Simulation summary

1. ordered AlTa<sub>0.5</sub>Nb<sub>0.5</sub>O<sub>4</sub> (#44): HSE06 avg. distance from Ta to its 6 NNs 1.979 Å
2. ordered TaAs<sub>0.25</sub>P<sub>0.75</sub> (#8): r²SCAN avg. distance from Ta to its 6 NNs 2.553 Å